1. silver calcium tin chloride (Ag2CaSnCl6) in R3: r2SCAN density 3.672 g/cm³, mean distance to the nearest neighbour 2.701 Å, lattice constant a 6.991 Å, lattice constant c 18.82 Å, mean distance from the Sn site to its 6 nearest neighbours 2.849 Å
2. HfGe4SiN8 in R3m: r2SCAN density 7.025 g/cm³, mean distance to the nearest neighbour 1.894 Å, lattice constant a 5.888 Å, lattice constant c 14.39 Å, mean distance from the Hf site to its 6 nearest neighbours 2.117 Å
3. W3Ge4 in I4/mmm: PBEsol density 13.35 g/cm³, mean distance to the nearest neighbour 2.639 Å, lattice constant a 3.264 Å, lattice constant c 19.66 Å, mean distance from the Ge site to its first shell of neighbours 2.808 Å
4. CrAl3Ga intermetallic in R-3m: r2SCAN density 3.747 g/cm³, mean distance to the nearest neighbour 2.440 Å, lattice constant a 8.005 Å, lattice constant c 4.855 Å, mean distance from Ga to its 2 nearest neighbours 2.428 Å, mean distance from Al to its 2 nearest neighbours 2.448 Å
5. cubic perovskite barium zirconium oxide, uniaxial strain ∥ [001]: +1%: r2SCAN density 6.140 g/cm³, mean distance to the nearest neighbour 2.277 Å, shortest distance from O to its first shell of neighbours 2.098 Å, longest distance from O to its first shell of neighbours 2.124 Å, mean transverse strain -0.208 % [experimental value: unstrained BaZrO3 (Pm-3m): density = 6.26 g/cm³ (pycnometry)]
6. gold indium sulfide (AuInS2) in P4_2/m: r2SCAN density 5.229 g/cm³, mean distance to the nearest neighbour 2.359 Å, lattice constant a 5.919 Å, lattice constant c 6.815 Å, mean distance from the In site to its 4 nearest neighbours 2.522 Å
7. Li6AsP in P-3m1, m/n superlattice, m = 2, n = 2: PBEsol density 2.040 g/cm³, mean distance to the nearest neighbour 2.488 Å, lattice constant a 4.267 Å, lattice constant c 15.24 Å, mean distance from P to its 11 nearest neighbours 2.633 Å, mean distance from As to its 11 nearest neighbours 2.656 Å
8. HfTi3S3Se5 in P3m1: rVV10 density 5.051 g/cm³, mean distance to the nearest neighbour 2.545 Å, lattice constant a 3.586 Å, lattice constant c 24.00 Å, mean distance from the Ti site to its 6 nearest neighbours 2.551 Å
9. MgAlInSe4 in Imma: r2SCAN density 4.743 g/cm³, mean distance to the nearest neighbour 2.594 Å, lattice constant a 7.736 Å, lattice constant b 7.865 Å, lattice constant c 11.09 Å, mean distance from Al to its 6 nearest neighbours 2.597 Å
10. CuAgCdSiSe2Te2 in P1: HSE06 density 5.585 g/cm³, mean distance to the nearest neighbour 2.472 Å, lattice constant a 6.031 Å, lattice constant b 6.052 Å, lattice constant c 7.213 Å, mean distance from Cu to its 4 nearest neighbours 2.524 Å
11. Sc6Cu4AlIn intermetallic in I4/mmm: r2SCAN density 5.039 g/cm³, mean distance to the nearest neighbour 2.832 Å, lattice constant a 4.624 Å, lattice constant c 20.52 Å, mean distance from Al to its 14 nearest neighbours 3.161 Å, mean distance from In to its 14 nearest neighbours 3.162 Å
12. Hf4Sb3AsBi4 in I4mm: r2SCAN density 10.78 g/cm³, mean distance to the nearest neighbour 2.918 Å, lattice constant a 5.940 Å, lattice constant c 17.37 Å, mean distance from As to its 5 nearest neighbours 3.024 Å, mean distance from Sb to its 5 nearest neighbours 3.051 Å
13. CaRh3SiGe in P-6m2: r2SCAN density 7.499 g/cm³, mean distance to the nearest neighbour 2.559 Å, lattice constant a 5.636 Å, lattice constant c 3.619 Å, mean distance from the Si site to its 6 nearest neighbours 2.411 Å
14. barium copper silver carbide (Ba2CuAgC) in P4/mmm: r2SCAN density 5.875 g/cm³, mean distance to the nearest neighbour 2.621 Å, lattice constant a 5.904 Å, lattice constant c 3.714 Å, mean distance from the Cu site to its 2 nearest neighbours 1.857 Å
15. Cd3HgSSe3 in Pm: r2SCAN density 5.951 g/cm³, mean distance to the nearest neighbour 2.604 Å, lattice constant a 7.019 Å, lattice constant b 4.307 Å, lattice constant c 7.447 Å, β of the conventional cell 90.03 °
16. indium gallium aluminum antimonide (In2Ga2AlSb5) in I-4m2: r2SCAN density 5.313 g/cm³, mean distance to the nearest neighbour 2.707 Å, lattice constant a 4.460 Å, lattice constant c 31.58 Å, mean distance from the Sb site to its 4 nearest neighbours 2.734 Å
17. PtCd3 intermetallic in C2/m: r2SCAN density 11.77 g/cm³, mean distance to the nearest neighbour 2.861 Å, lattice constant a 10.08 Å, lattice constant b 3.101 Å, lattice constant c 4.957 Å, β of the conventional cell 104.2 °
18. HfZr2Ti6CN2 in Cm: r2SCAN density 6.233 g/cm³, mean distance to the nearest neighbour 2.122 Å, lattice constant a 7.691 Å, lattice constant b 8.562 Å, lattice constant c 5.580 Å, β of the conventional cell 93.84 °
19. tantalum titanium silicide (TaTiSi2) in Pmn2_1: r2SCAN density 7.959 g/cm³, mean distance to the nearest neighbour 2.480 Å, lattice constant a 3.691 Å, lattice constant b 6.465 Å, lattice constant c 4.984 Å, mean distance from the Ta site to its 7 nearest neighbours 2.650 Å
20. In2Al3AsP4 in R3m: r2SCAN density 3.677 g/cm³, mean distance to the nearest neighbour 2.408 Å, lattice constant a 4.021 Å, lattice constant c 49.29 Å, mean distance from the P site to its 4 nearest neighbours 2.455 Å
21. Ru2CuAl3 intermetallic in Cmmm: r2SCAN density 7.315 g/cm³, mean distance to the nearest neighbour 2.537 Å, lattice constant a 4.128 Å, lattice constant b 12.51 Å, lattice constant c 3.047 Å, mean distance from the Cu site to its 14 nearest neighbours 2.745 Å
22. Ti3VC2N2 in Cmmm: r2SCAN density 5.395 g/cm³, mean distance to the nearest neighbour 2.105 Å, lattice constant a 5.972 Å, lattice constant b 8.514 Å, lattice constant c 2.986 Å, mean distance from the V site to its 6 nearest neighbours 2.101 Å
23. cesium yttrium sulfide (CsYS2) in P6_3/mmc: PBEsol density 4.259 g/cm³, mean distance to the nearest neighbour 2.914 Å, lattice constant a 4.034 Å, lattice constant c 15.82 Å, mean distance from the Y site to its 6 nearest neighbours 2.748 Å
24. Ti6InPb intermetallic in Pm-3: r2SCAN density 6.948 g/cm³, mean distance to the nearest neighbour 2.692 Å, lattice constant a 5.261 Å, mean distance from the Pb site to its 12 nearest neighbours 2.946 Å